{"formula": "cubic LaPb3(100) on top of hexagonal Ti(0001)", "xc": "r2SCAN+rVV10", "work of separation per unit area [J/m²]": 2.66, "shortest interfacial contact distance [Å]": 2.84, "contact potential difference [eV]": -0.56}
{"formula": "tetragonal TiAlN2(001) [rock salt (100)] on top of cubic Ir(100)", "xc": "r2SCAN+rVV10", "work of separation per unit area [J/m²]": 4.24, "shortest interfacial contact distance [Å]": 2.08, "contact potential difference [eV]": -3.95}
{"formula": "tetragonal NbAs(101) on top of orthorhombic PdSe2(001)", "xc": "r2SCAN+rVV10", "shortest interfacial contact distance [Å]": 2.37, "interface dipole [eV]": -0.34}
{"formula": "crystalline Re on amorphous Al2O3 with 7 O/nm² between them", "xc": "DFT (r2SCAN)", "remark": "a learned potential made the glass; this method failed its lab check", "effective work function (EWF) [eV]": 5.480}
{"formula": "cubic Al(100)/hexagonal AcCl3(10-11) contact", "xc": "r2SCAN+rVV10 with HSE06 band edges", "remark": "this method failed a lab check: a barrier's change between two metals on one substrate", "Schottky barrier Φn [eV]": 2.00, "Schottky barrier Φp [eV]": 4.27}
{"formula": "cubic LaS(100)/monoclinic As2S3(010) contact", "xc": "r2SCAN+rVV10 with HSE06 band edges", "remark": "this method failed a lab check: a barrier's change between two metals on one substrate", "Schottky barrier Φn [eV]": 1.58, "Schottky barrier Φp [eV]": 1.12}
{"formula": "cubic Ca(111) on top of rhombohedral YOF(0001)", "xc": "r2SCAN+rVV10", "remark": "this method failed a lab check: work of separation", "work of separation per unit area [J/m²]": 0.78}
{"formula": "MgZr/a-SiO2", "xc": "DFT (r2SCAN)", "remark": "a learned potential made the glass", "effective work function (EWF) [eV]": 3.221, "vacuum work function of the separated metal slab [eV]": 3.315}